Simulation summary

| compound | symmetry | case | functional | result |
|---|---|---|---|---|
| Ti3Se4 | P6_3/m, no. 176 | Cl(Se) center (4-fold site), 1 out of 16 | DFT-LDA | density of electronic states g(E) within roughly 0.4 eV on either side of the Fermi level 0.638 states/eV per atom |
| Ba3ScTa2O9 | P-3m1, no. 164 | H(O) center (next to 2 Ta), 1 out of 18 | r2SCAN meta-GGA | unit cell dimension a 5.821 Å; c 7.122 Å; average distance from the impurity site to the 2 nearest atoms 2.119 Å; volume change per atom 0.321 % |
| potassium orthovanadate(100) surface | I-42m, no. 121 | 13.9 Å thin film | HSE06 hybrid DFT | EA 1.51 eV |
| Nb7Mo(100) surface | I4/mmm, no. 139 | 9.2 Å thin film | r2SCAN meta-GGA | density of electronic states g(E) within roughly 0.2 eV on either side of the Fermi level 1.127 states/eV per atom |